First-principles data

- Mg-substituted BeO in the layered hexagonal phase, kept flat, with Mg at 50% cation-site occupancy, stress-free, one quasi-random Be24Mg24O48 cell: r2SCAN (remark: not checked against measurements) E − Ewz 152.7 meV per formula unit